crystal & space group & system & method & remark & surface formation energy [J/m2] \\
\hline
orthorhombic Ga₂Al₂GeSb₂Te(011) surface & P2₁2₁2, No. 18 & - & r2SCAN+rVV10 & may be polar & 0.88 \\
tetragonal Al₄SiC₄(001) surface & I4̄2m, No. 121 & - & r2SCAN & - & 2.13 \\
monoclinic Na₆(BO₄)(BO₃) & Pc, No. 7 & (110) surface plane & r2SCAN & - & 0.52 \\
KAu4In6 & P-6m2 & (10-11) surface & r2SCAN & - & 0.60 \\